Computed values

crystal & space group & theory & root-mean-square displacement of Sr along one axis at 298 K by HSE06 [Å] & mean frequency of Sr's vibrations by HSE06 [cm⁻¹] \\
\hline
Sr6CdZrB6O18 & R-3 & harmonic phonons in HSE06 (as a correction to r²SCAN's) & 0.097 & 127 \\
Sr3Fe2O5 & Immm & harmonic phonons in HSE06 (with PBEsol+U's Born charges) & 0.077 & 142 \\
Sr6YGaB6O18 & R-3 & harmonic phonons in HSE06 (as a correction to r²SCAN's) & 0.087 & 133 \\
Sr6YAlB6O18 & R-3 & harmonic phonons in HSE06 (as a correction to r²SCAN's) & 0.086 & 133 \\